DFT results

| Formula | Case | Method | Remark | ¹⁷⁷Hf Fermi contact hyperfine interaction [MHz] | ¹⁷⁷Hf anisotropic hyperfine parameter b (A∥ = a + 2b) [MHz] |
|---|---|---|---|---|---|
| m-hafnium oxide | S-Sc pair (SO–ScHf), charge 0, spin 1/2, on the O site with 3 Hf at a mean 2.08 Å, about C1 symmetry, nucleus: Hf with 6 O at 2.04 to 2.21 Å and 1 S at 2.85 Å, 2.85 Å from the atom with the most spin | HSE | this charge is never the stable one; the isotropic part lacks core polarization | 7.58 | 2.88 |